Crystal; Theory; Remark; Dissociation energy at 0 K [eV]
gas-phase dissociation Pt(CO)2(NMe3)⁺ → Pt(CO)(NMe3)⁺ + CO; ωB97M-V//ωB97X-D3(BJ); "not checked against measurements; far from the other functionals"; 0.93
gas-phase dissociation YCp2H⁻ → YCpH⁻ + Cp; ωB97M-V//ωB97X-D3(BJ); not checked against measurements; 4.22
gas-phase dissociation NbO(OH)(OiPr)2⁻ → NbO(OH)(OiPr) + OiPr⁻; ωB97M-V//ωB97X-D3(BJ); not checked against measurements; 3.02
gas-phase dissociation BMe3(NHMe2)⁺ → BMe3 + HNMe2⁺; ωB97M-V//ωB97X-D3(BJ); not checked against measurements; 0.73